Computed values

ZnBeTe2 (I-42d) / HSE06 hybrid DFT / net magnetic moment μ: 0.0 μB/atom
ZrNb3O6 (R-3) / Meep, on r2SCAN with the gap of HSE06 / 365 nm extinction ratio as a wire-grid polarizer: 20.1 dB / WGP transmittance at 365 nm: 70 %
KTlSe (P2$_1$/m, #11) / r2SCAN+rVV10 / mass density: 5.31 g/cc / E$_{hull}$ (compound itself excluded from the hull): -21 meV per atom / cohesive energy E$_c$: 2.87 eV/atom
SnTc$_2$O$_8$ (P-3, #147) / HSE06 hybrid DFT / calculated energy band gap: 1.8 eV